Within r²SCAN+U, Li3Ni2CoO6 (C2/m, #12) is found to have a field gradient Vzz (Ni) of -7.74 ×10²¹ V/m², a field gradient's asymmetry (Ni) of 0.13, a quadrupole coupling size (Ni) of 30.3 MHz, a highest NQR line (Ni) of 15.2 MHz, a field gradient Vzz (Co) of 3.97 ×10²¹ V/m² and a field gradient's asymmetry (Co) of 0.26.